When oxygen vacancy near the a-Al2O3/a-InGaZnO4 interface (z = 5.1 Å into a-Al2O3 (z = 0 at interface 1), bonding neighbors: 4 Al) is calculated with TASK (remark: one site in one model; one charge is only metastable; the same calculation in HSE06 missed its lab check), the Fermi level above the amorphous InGaZnO4 VBM at which charge states +1 and 0 have equal formation energy is 2.76 eV.